DFT results

Compound; Symmetry; System; Method; Remark; Formation energy [eV]
GaAlBi2; P3m1; neutral Bi-on-Ga antisite, 36-atom cell, from the pure elements; r2SCAN; -; 1.14
ZrHfO4; No. 11; neutral Vac_Hf, 24-atom cell, from the pure elements; revPBE; doubtful: it includes the strain energy of another functional's geometry; 15.43
ZrTa4C5; R-3m; neutral Zr-on-Ta antisite (site 2 of 2), 40-atom cell, from the pure elements; r2SCAN; -; -0.58
Sc5YN6; No. 12; neutral Vac_Sc (site 1 of 3), 24-atom cell, from the pure elements; PBEsol; doubtful: it includes the strain energy of another functional's geometry; 9.70
Hf2SSe3; P3m1; neutral Se-on-S antisite, under -2% of biaxial strain in the (0001) plane, 24-atom cell, from the pure elements; vdW-DF-cx; -; 0.78
MgZnO2; Cm; neutral O vacancy (site 2 of 8), 32-atom cell, from the pure elements; r2SCAN; doubtful: it includes the strain energy of another functional's geometry; 5.86
Ti2ZrHfO8; No. 3; neutral Vac_O (site 2 of 4), 24-atom cell, from the pure elements; PBE; doubtful: it includes the strain energy of another functional's geometry; 5.65
In2AlP2As; P3m1; neutral Al-on-P antisite (next to 1 Al and 3 In), 24-atom cell, from the pure elements; LDA; doubtful: it includes the strain energy of another functional's geometry; 2.42